DFT results

We ran PBEsol on PbCdSnS3 (P3m1) and found that its formation energy per atom is -0.5 eV/atom.
We ran LDA on ScCuAg (I4mm) and found that its formation energy per atom is -0.3 eV/atom.
When As4O2SeS3 (P1) is calculated with r2SCAN+D4 (remark: doubtful: it includes the strain energy of another functional's geometry), the formation energy per atom is -0.5 eV/atom.
When ordered Sn0.5Ge0.5S0.25Te0.75 (R3m) is calculated with r²SCAN, the formation energy per atom is -0.2 eV/atom.
We ran N12 on Zn2SnSe4 (I-4) (remark: doubtful: it includes the strain energy of another functional's geometry) and found that its formation energy per atom is -0.5 eV/atom.
We ran r²SCAN on Mg3Ir2PtIn3 (P-62m) and found that its formation energy per atom is -0.4 eV/atom.
We ran r²SCAN on Cd2In2O5 (R3m) and found that its formation energy per atom is -1.5 eV/atom.
When KBC (P-6m2) is calculated with PBEsol+D3(BJ), the formation energy per atom is 0.1 eV/atom.
When Cs2TlCl5 (I4mm) is calculated with PBEsol, the formation energy per atom is -1.5 eV/atom.
When ZrGeO4 (I41/amd) is calculated with r²SCAN, the formation energy per atom is -2.8 eV/atom.
We ran r²SCAN on CsCP (R3m) and found that its formation energy per atom is 0.4 eV/atom.
When Ti2TaAl3 (Cmmm) is calculated with OFR2, the formation energy per atom is -0.4 eV/atom.